DFT results

Compound; Space group; System; Theory; Remark; Result
zinc-blende Ge0.5Si0.5; #216; Bi-for-Si substitution, ordered cell, defect charge +1, scattering by free carriers not included; HSE06 (partly with r2SCAN force constants) + T-matrix and Boltzmann transport; "the same calculation in r2SCAN missed its lab check on dopants that give free carriers; from a small supercell, whose images affect the defect strongly; the real, disordered material conducts heat much less well"; "critical defect concentration for a 10% drop in κL at 300 K 6.6e+17 cm⁻³; critical defect concentration for a 50% drop in κL at 300 K 2.7e+19 cm⁻³"
butanal adsorbed on Si(100)-(2×1), with one Cl on each dimer atom; -; coverage 0.85 × 10¹⁴ cm⁻², molecular state; HSE06-D3//r2SCAN+rVV10; "not checked against measurements; at best metastable, as a reacted form is lower in r2SCAN+rVV10"; adsorbate binding energy Eb (more negative = stronger binding) -0.31 eV
gaseous GaCl2(NMe3); -; name: dichloro(trimethylamine)gallium; binary-encounter-Bethe (BEB) theory on Hartree-Fock orbitals with an ωB97M-V threshold; not checked against measurements; "electron-impact total ionization cross section (TICS) at 50 eV 17.9 Å²; electron-impact total ionization cross section (TICS) at 70 eV 19.0 Å²; electron-impact total ionization cross section (TICS) at 100 eV 18.5 Å²; electron-impact total ionization cross section (TICS) at 200 eV 14.8 Å²; electron-impact total ionization cross section (TICS) at 500 eV 8.81 Å²; electron-impact total ionization cross section (TICS) at 1000 eV 5.41 Å²"
non-crystalline InGaZnO4 carrying 6.9 OH per nm² of surface; -; "C atom (in C3H8AlO2; bonded to 3 H and C; one of 2 alike) of the adsorbed product of the step O-AlMe(OiPr)* + H2O → O-Al(OH)(OiPr)* + CH4 (earlier: AlMe2(OiPr) monomer binds at O-H and loses Me as CH4), surface concentration Γ = 0.86 nm⁻²"; HSE06 ΔSCF on r2SCAN+rVV10 geometries; "its lab check passed, but had no case like this; one small patch, and a learned potential made the glass; the surface is metastable, as it has a lower form; the product may have lower forms"; C 1s BE (vs. E_vac of the adsorbate-free surface, one-point calibration to experiment) 289.81 eV
monoclinic ZrO2; P21/c; Hf on Zr's site, in its lowest form at each charge; r²SCAN; not checked against measurements; "lowest eigenvalue of the elastic dipole tensor in charge state 0 (positive for lattice expansion) -1.4 eV; median of the three elastic dipole tensor eigenvalues for the defect with charge 0 (positive when the crystal tends to expand) -1.0 eV; elastic dipole tensor, max. principal value (q = 0, > 0 for expansion) -0.7 eV"
borosilicate glass B-O scission by OH⁻ (aqueous, cluster model B(OH)F-OSi(OH)3); -; plus 3 explicit H2O, etchant conc. 1 M, proceeding associatively; ωB97M-V/SMD//B3LYP-D4; this method missed its lab check; "ΔG of the reactant complex vs. separated reactants (25 °C) -31.1 kJ/mol; free energy of TS1 (B–O formation with H transfer) relative to the isolated reactants at 25 °C -13.9 kJ/mol; free energy ΔG of the reaction intermediate referenced to infinitely separated reactants (adduct, 25 °C) -71.4 kJ/mol; Gibbs energy of the B–O cleavage transition state (TS2) at 25 °C measured from the reactants at infinite separation -7.5 kJ/mol; G(product complex) − G(separated reactants) at 25 °C -61.0 kJ/mol"
OH- and NH-terminated β-Si3N4(0001) (6.0 OH/nm², 6.0 NH/nm²); -; reaction O-H* + Hf(OiPr)4 → O-Hf(OiPr)3* + iPrOH (Hf(OiPr)4 = tetraisopropoxohafnium), 1.50 nm² surface unit cell; r2SCAN+rVV10; the slab has a lower form; "H–O separation at the saddle point for the bond that forms 1.23 Å; Hf–O separation at the saddle point for the bond that forms 2.24 Å; dTS(O–H) of the bond cleaved in the reaction 1.19 Å; dTS(Hf–O) of the bond cleaved in the reaction 2.08 Å; lower bound on the imaginary frequency of the transition state 953 cm⁻¹; zero-point vibrational energy (ZPVE) correction to the transition-state energy vs separated reactants -0.03 eV"
Ne + Cr system (two neutral atoms in free space); -; lowest-lying state found, measured from the free-atom dissociation limit; scalar-relativistic PBE0; not checked against measurements; "two-body interaction energy at 0.125 Å separation 11700.1 eV; two-body interaction energy at 0.15 Å separation 8487.5 eV; two-body interaction energy at 0.2 Å separation 4842.7 eV; two-body interaction energy at 0.25 Å separation 3016.5 eV; two-body interaction energy at 0.3 Å separation 2022.9 eV; two-body interaction energy at 0.35 Å separation 1428.7 eV"
ZrSiO4; I41/amd; interstitial Cu, in the growth that favours it most, with chemical potentials relative to the elements of 0 eV for Cu; r2SCAN with HSE06 band edges; "a lower state may be missing; an unsure finite-size correction; not checked against measurements"; defect formation energy at the valence band maximum (q = +3) -2.98 eV
GeCl3 + Br⁻ channel of DEA to gaseous GeCl3Br; -; -; ωB97M-V//ωB97X-D3(BJ); not checked against measurements; thermochemical onset at 0 K -0.14 eV
Zn + Hf system (two neutral atoms in free space); -; lowest-lying state found, measured from the free-atom dissociation limit; scalar-relativistic LDA; "not checked against measurements; lacks spin-orbit coupling, which matters here"; "two-body interaction energy at 1 Å separation 153.8 eV; two-body interaction energy at 1.1 Å separation 96.37 eV; two-body interaction energy at 1.2 Å separation 61.06 eV; two-body interaction energy at 1.3 Å separation 39.12 eV; two-body interaction energy at 1.4 Å separation 25.41 eV; two-body interaction energy at 1.5 Å separation 16.70 eV"
gaseous ZnFBr; -; name: bromofluorozinc; r2SCAN-D4//ωB97X-D3(BJ); not checked against measurements; "adiabatic ionisation potential (AIP) 11.10 eV; vertical EA 0.44 eV; adiabatic electron affinity 1.18 eV; vertical detachment energy of the anion 2.41 eV"
BPSG with an atomic ratio B:P:Si = 3:2:14 (modeled as Si28B6P4O75); -; reaction B-O + H2O → B-OH + H-O of one molecule with one B-O bond, single reaction site chosen for low E_product, 1.36 Å bond, first shell of attacked B: 3 O, of leaving O: 1 B and 1 Si, θ(B–O–Si) = 149°; rev-vdW-DF2 on r2SCAN+rVV10 geometries; "barely checked against measurements; the glass is a bond-switching model; probably about 0.2 eV too low, to judge by coupled cluster on molecules"; "reaction barrier measured from the free molecule and the empty glass 0.65 eV; ΔE‡ relative to the molecule's lowest minimum beside the bond 1.15 eV"
wurtzite GaN; -; Fe–vacancy complex (Fe_Ga–V_Ga), charge -2, spin 3, about C1 symmetry, nucleus: N with 3 Ga at 1.92 to 1.93 Å, 3.88 Å from the atom with the most spin; HSE; -; p contribution to the site's PAW-sphere spin magnetisation 0.543 electrons
wurtzite AlN with substitutional Mg (4.17% of cations) and substitutional O (4.17% of anions); -; zero stress, one Al46Mg2N46O2 special quasirandom structure (SQS), single-domain; HSE; not checked against measurements; "piezoelectric tensor component e33 1.57 C m⁻²; piezoelectric tensor component e31 -0.61 C m⁻²; piezoelectric tensor component e15 -0.33 C m⁻²; effective piezoelectric stress coefficient e31,f of a clamped film -1.09 C m⁻²"
gaseous ZnH(SiH3); -; name: hydrido(silyl)zinc; binary-encounter-Bethe (BEB) theory on Hartree-Fock orbitals with an ωB97M-V threshold; not checked against measurements; "electron-impact total ionization cross section (TICS) at 10 eV 0.0750 Å²; electron-impact total ionization cross section (TICS) at 12 eV 0.502 Å²; electron-impact total ionization cross section (TICS) at 15 eV 1.75 Å²; electron-impact total ionization cross section (TICS) at 20 eV 3.72 Å²; electron-impact total ionization cross section (TICS) at 30 eV 6.21 Å²; electron-impact total ionization cross section (TICS) at 50 eV 7.80 Å²"
2H-MoTe2; -; B interstitial; r2SCAN+rVV10 with HSE06 band edges; "a lower state may be missing; a charge may not be stable; such peaks were too low in GaN"; peak emission energy Eem for hole capture at charge 0 (if radiative) 0.42 eV
InP; #216; [100] tensile deformation with full transverse and shear relaxation; r²SCAN; not checked against measurements; engineering tensile strain at peak stress 35 %
bare W(110); -; "tetrakis(dimethylamido)hafnium adsorbed on a full inhibitor layer of p-toluidine (bound by toluidine → C7H8N* + ½ H2; 2.0 per nm²), 1.48 nm² cell, gas at 10 Pa"; transition-state theory on optB88-vdW//r2SCAN+rVV10; "not checked against measurements; with estimated vibrations"; log10 of the equilibrium fractional coverage by the intact molecule at 250 °C, ignoring reactions -5.3
beta-Ga2O3; -; C–C complex (C_O–C_O), charge -1, spin 1/2, on the O site with 3 Ga at a mean 1.87 Å and the O site with 3 Ga at a mean 1.87 Å, about C2h symmetry, nucleus: Ga with 5 O at 1.96 to 2.25 Å and 1 C at 1.99 Å, 1.99 Å from the atom with the most spin, mean of 2 alike; HSE; -; "nuclear quadrupole coupling constant (NQCC) of gallium-69 -49.5 MHz; quadrupolar asymmetry parameter ηQ 0.43; atomic spin population (Voronoi partitioning) 0.001 electrons; s-orbital spin population in the atom's PAW sphere -0.005 electrons; p contribution to the site's PAW-sphere spin magnetisation -0.002 electrons; d contribution to the site's PAW-sphere spin magnetisation 0.003 electrons"
K + Re system (two neutral atoms in free space); -; lowest-lying state found, measured from the free-atom dissociation limit; scalar-relativistic PBE0; not checked against measurements; "two-body interaction energy at 0.7 Å separation 617.0 eV; two-body interaction energy at 0.8 Å separation 370.7 eV; two-body interaction energy at 0.9 Å separation 227.7 eV"
fluorinated wurtzite ZnO(10-10) with 11.9 F/nm²; -; reaction Zn(acac)* + F* → Zn vacancy + ZnF(acac)(g) at a top Zn atom (originally bonded to 4 F and 1 O), surface unit cell of 1.34 nm²; r2SCAN+rVV10; "not checked against measurements; the surface is metastable, as it has a lower form"; E_des(etch product) 3.02 eV
initially clean, siloxane-terminated α-quartz SiO2(0001) with 1.4 O/nm² replaced by Cl (2 Cl per O); -; reaction O(surface) + Cl2(g) → 2 Cl(surface) + 1/2 O2(g), surface unit cell of 1.44 nm²; RPBE//r2SCAN+rVV10; "not checked against measurements; a rebuilt layer, which a real surface needn't reach"; mean ΔE_rxn from zero up to this coverage 0.86 eV
adsorbed SiH3OCH(CH3)2 on Si-terminated C54-TiSi2(111); -; -; detailed balance with unit sticking on r2SCAN+rVV10//rev-vdW-DF2; the same calculation in rev-vdW-DF2 missed its lab check on binding energies; "log10 of the thermal desorption rate constant k_des in s⁻¹ at 200 °C 10.1; log10 of the thermal desorption rate constant k_des in s⁻¹ at 300 °C 11.4; log10 of the thermal desorption rate constant k_des in s⁻¹ at 400 °C 12.2"